Simulation summary

At the PBEsol ΔSCF on HSE06 geometries level, an Al atom (bonded to 4 O at 1.74 to 1.81 Å; 3.0 Å from the defect's centre; 1.3 Å into the amorphous Al2O3 from the interface) at an O vacancy (charge +2; 2.0 Å into the amorphous Al2O3 from the interface) in a stack of amorphous Al2O3 on amorphous InGaZnO4 (remark: atoms' shifts narrowly missed their lab check; one small model of the interface; includes a wider rearrangement of the stack; the frozen core made Al's shifts 12% off in test molecules) shows a ΔEB^final(Al 2p), screening term only, vs. the same atom without the defect of -0.01 eV.
At the PBEsol ΔSCF on HSE06 geometries level, an Al atom (bonded to 3 O at 1.68 to 1.73 Å; 2.0 Å from the defect's centre; 4.6 Å into the amorphous Al2O3 from the interface at the Ga face (0001) of GaN) at an O vacancy (charge +2; 4.8 Å into the amorphous Al2O3 from the interface at the Ga face (0001) of GaN) in a stack of (0001) GaN capped with Al2O3 (remark: atoms' shifts narrowly missed their lab check; one small model of the interface; the glass has partly ordered; includes a wider rearrangement of the stack; a final state kept from drawing electrons into an empty level; the frozen core made Al's shifts 12% off in test molecules) shows an Al 2p final-state shift, referenced to the mean peak position in the interior of the pristine amorphous Al2O3 of 0.03 eV.
According to PBEsol ΔSCF on HSE06 geometries, an Al atom (bonded to 3 N at 1.88 to 1.91 Å; 1.9 Å from the defect's centre; 6.0 Å into the Al0.25Ga0.75N from the interface at the Ga face (0001) of Al0.25Ga0.75N) at an N vacancy (charge 0; spin moment 1 μB; 6.1 Å into the Al0.25Ga0.75N from the interface at the N face (000-1) of Al0.25Ga0.75N) in a stack of (0001) Al0.25Ga0.75N capped with Al2O3 (remark: atoms' shifts narrowly missed their lab check; one small model of the interface; the glass has partly ordered; includes a move of the unpaired electrons, which photoemission may not show; the frozen core made Al's shifts 12% off in test molecules) has a ΔEB^final(Al 2p), screening term only, vs. the same atom without the defect of -0.52 eV.
At the PBEsol ΔSCF on HSE06 geometries level, an Al atom (bonded to 5 O at 1.79 to 2.04 Å; 1.7 Å from the defect's centre; 2.0 Å into the amorphous Al2O3 from the interface) at an O vacancy (charge +2; 0.3 Å into the amorphous Al2O3 from the interface) in a stack of amorphous ZrO2 on amorphous Al2O3 (remark: atoms' shifts narrowly missed their lab check; one small model of the interface; includes a wider rearrangement of the stack; atoms move off their sites; the defect has rebonded away from its first site; the frozen core made Al's shifts 12% off in test molecules) shows a ΔEB^final(Al 2p), screening term only, vs. the same atom without the defect of -0.01 eV.